Compound & Space group & System & lab value & Theory & Remark & Result \\
\hline
orthorhombic Al4PSb2As & Pmm2, No. 25 & - & - & PBEsol & - & mean nearest-neighbour (NN) distance of antimony for a coordination number of 4 2.625 Å \\
tetragonal Hf2CN & P4/mmm, No. 123 & - & - & WC & - & mean density of states in a window of roughly ±0.4 eV centred on EF 0.218 states/eV per atom \\
monoclinic TiSiGe(100) & C2/m, No. 12 & 13.7 Å film & - & PBEsol & - & average distance from each atom to its closest neighbor 2.533 Å; film thickness (nucleus to nucleus) 12.08 Å; minimum distance between any two atoms 2.418 Å \\
monoclinic Sn8SSe5Te2 & Pm, No. 6 & - & - & optB88-vdW & - & V/N 30.9 Å^3/atom \\
monoclinic SnGe2O6 & C2, No. 5 & - & - & MACE-MPA-0 (machine-learned potential) & - & Hill shear modulus 16.67 GPa; E_VRH 41.20 GPa; VRH Poisson's ratio 0.236; longitudinal sound velocity vl (polycrystalline) 3.377 km s⁻¹; shear sound speed (polycrystalline) 1.986 km s⁻¹; Debye temperature ΘD from the average sound velocity 261.7 K \\
tetragonal iridium palladium nickel germanide IrPd2NiGe2(001) & P-4m2, No. 115 & 12.9 Å film & - & SevenNet-0 (machine-learned potential) & - & E_surf 0.95 J/m² \\
HfTiSi2 & P21/m & - & - & revTPSS & - & mean density of states in a window of roughly ±0.4 eV centred on EF 0.360 states/eV per atom \\
rock-salt MnO & Fm-3m & (001) surface, 4.3 Å film & - & vdW-DF-C09 & not the ground state; doubtful: it includes the strain energy of another functional's geometry & E_surf 0.98 J/m² \\
hexagonal tantalum tungsten sulfide TaWS4 & P-6m2, No. 187 & neutral point defect V_S (next to 3 W), 24-atom cell & - & rVV10 & - & mean density of states in a window of roughly ±0.4 eV centred on EF 0.391 states/eV per atom \\
tetragonal titanium niobium oxide TiNbO4(100) & I-4m2, No. 119 & 3.9 Å film & - & WC & - & net magnetic moment μ 0.00 μB per atom \\
orthorhombic intermetallic CoFe(100) & Cmmm, No. 65 & 8.4 Å film & bulk CoFe (phase not stated): band gap = 0 eV (metallic, no gap) & PBE+rVV10L & - & calculated energy gap 0.00 eV \\
monoclinic Bi2Sb2STe5 & Pm, No. 6 & - & - & PBE+D3(BJ) & - & cell parameter a 7.387 Å; lattice parameter b 4.257 Å; cell length c 10.24 Å; density ρ 7.077 g/cm3; average distance from each atom to its closest neighbor 2.952 Å; lattice parameter β (conventional cell) 104.0 deg \\